r²SCAN+rVV10 gives monoclinic C4H10Bi in P2_1/c, No. 14 a Pugh's ratio B/G of 1.63, a longitudinal wave speed cL of 2.44 km/s, a speed of sound (transverse waves) of 1.42 km/s, a Debye sound velocity vD of 1.57 km/s, a Debye temp. of 221 K and a glass limit of κ_lat of 0.65 W/m-K.